DFT results

Q: What does HSE06@PBE give for orthorhombic NaOH (uniaxial ε_[010] = -4.5%, ε⊥ = 0)?
A: The calculated band gap is 4.75 eV.

Q: What does HSE06@PBE give for rubidium sodium magnesium fluoride (Rb3NaMg4F12) in Im-3m, no. 229?
A: The calculated band gap is 8.84 eV.

Q: What does PBEsol give for HfAlB4 in Pmmm?
A: The calculated band gap is 0.00 eV.

Task: estimate the GW (G0W0 from PBE) result for platinum sulfide (PtS) in P4_2/mmc, no. 131 (under biaxial strain of +1.5% in the (100) plane).
Answer: calculated band gap 0.89 eV
Experimentally, unstrained PtS (P42/mmc) has a band gap of 0.64 eV (thermal gap).